Simulation summary

We ran OFR2 on Ni4Ca4Si3Ge (space group R3) (biaxially strained by +4.5% in the (0001) plane) and found that its density of states within about 0.4 eV of the Fermi energy is 0.412 states/eV per atom.
We ran DFT (r2SCAN) on NiCoSi (space group Pnma) (under 15 GPa) and found that its density of states within about 0.4 eV of the Fermi energy is 0.716 states/eV per atom.
We ran DFT (r2SCAN) on Al2PtPdLa2N2 (space group P2_1/m) (in the unit cell of La2PdPtGa2N2) and found that its density of states within about 0.4 eV of the Fermi energy is 0.333 states/eV per atom.
We ran vdW-DF2 on CoPt2 (space group Immm) (spins parallel) and found that its density of states within about 0.4 eV of the Fermi energy is 1.321 states/eV per atom, its spin polarization near the Fermi level is -42.26 % and its largest local spin magnetic moment μ_spin is 1.959 μB.
When Pd4FeV (space group Cmmm) (in the unit cell of NbFePd4) is calculated with DFT (r2SCAN) (remark: doubtful), the density of states within about 0.4 eV of the Fermi energy is 0.659 states/eV per atom and the largest local spin magnetic moment μ_spin is 3.269 μB.
We ran hybrid DFT (HSE06) on Ca2LuCo7P3 (space group I-4m2) (remark: doubtful: the cell isn't fully relaxed) and found that its density of states within about 0.4 eV of the Fermi energy is 0.183 states/eV per atom, its spin polarization near the Fermi level is -18.78 % and its largest local spin magnetic moment μ_spin is 2.120 μB.
When SnCr6Si (space group P3) is calculated with DFT (PBEsol), the density of states within about 0.4 eV of the Fermi energy is 0.812 states/eV per atom and the ΔE relative to the Pm-3 configuration is -15.83 meV atom⁻¹.
We ran DFT (PBEsol) on Ni2La2O5 (space group C2/c) (under 2 GPa) and found that its density of states within about 0.4 eV of the Fermi energy is 0.262 states/eV per atom, its spin polarization near the Fermi level is -34.71 % and its largest local spin magnetic moment μ_spin is 0.916 μB.
When FeCaSrRaS6 (space group F-43m) (spin polarization neglected) is calculated with DFT (PBEsol), the density of states within about 0.4 eV of the Fermi energy is 1.159 states/eV per atom and the ΔE relative to the FM-initialized calculation is 551.9 meV per Fe atom.
We ran optB88-vdW on Cu3GeTe2 (space group P6_3/mmc) and found that its density of states within about 0.4 eV of the Fermi energy is 0.327 states/eV per atom.
When TaRhGa (space group Pnma) is calculated with hybrid DFT (HSE06), the density of states within about 0.4 eV of the Fermi energy is 0.443 states/eV per atom.
When SrMnSn3 (space group Pm-3m) (on the lattice of SrMnGa3) is calculated with DFT (PBEsol), the density of states within about 0.4 eV of the Fermi energy is 0.571 states/eV per atom, the spin polarization near the Fermi level is 4.98 % and the largest local spin magnetic moment μ_spin is 1.232 μB.
We ran WC on MoTaTi2C3 (space group P-1) (P-1-type order, 80% pairs of dissimilar atoms) and found that its density of states within about 0.4 eV of the Fermi energy is 0.435 states/eV per atom.
When Ni2VSi3 (space group I-42d) is calculated with DFT (PBEsol), the density of states within about 0.4 eV of the Fermi energy is 0.622 states/eV per atom, the spin polarization near the Fermi level is 28.68 %, the largest local spin magnetic moment μ_spin is 0.547 μB and the ΔE relative to the P-4m2 configuration is 1.340 meV atom⁻¹.
When K2RbP (space group P4/mmm) (P4/mmm-type order, 67% pairs of dissimilar atoms) is calculated with DFT (r2SCAN), the density of states within about 0.4 eV of the Fermi energy is 0.385 states/eV per atom and the ΔE relative to the Fm-3m configuration is 249.0 meV atom⁻¹.
When W6Zr7O30 (space group P3) is calculated with BLYP, the density of states within about 0.4 eV of the Fermi energy is 0.196 states/eV per atom.
When PbSnGe3Si (space group Cc) is calculated with DFT (PBEsol) (remark: doubtful: it relaxed to a cell whose proportions differ from the given one's by over 8%), the density of states within about 0.4 eV of the Fermi energy is 0.094 states/eV per atom and the relative energy taking the Cm atomic ordering with 71% unlike-species pairs as zero is 0.388 meV atom⁻¹.
We ran hybrid DFT (HSE06) on Al4MoNb3 (space group Fmm2) and found that its density of states within about 0.4 eV of the Fermi energy is 0.521 states/eV per atom.
We ran DFT (PBEsol) on WCu2S5 (space group C2/m) and found that its density of states within about 0.4 eV of the Fermi energy is 0.446 states/eV per atom.
We ran hybrid DFT (HSE06) on PdNi4Cu4In3 (space group P3m1) (at 6 GPa) and found that its density of states within about 0.4 eV of the Fermi energy is 0.330 states/eV per atom.
We ran DFT (r2SCAN) on Sc3As4 (space group I-43d) and found that its density of states within about 0.4 eV of the Fermi energy is 0.620 states/eV per atom.
When Al5Ga3N7P (space group P3m1) is calculated with BEEF-vdW, the density of states within about 0.4 eV of the Fermi energy is 0.057 states/eV per atom.
When Mg3MoN3 (space group Cmcm) (+1.6% biaxial strain in the (001) plane, other dimensions held) is calculated with hybrid DFT (HSE06), the density of states within about 0.4 eV of the Fermi energy is 0.082 states/eV per atom.
When Ba3Al2Se6 (space group I4/mmm) is calculated with BLYP, the density of states within about 0.4 eV of the Fermi energy is 0.139 states/eV per atom.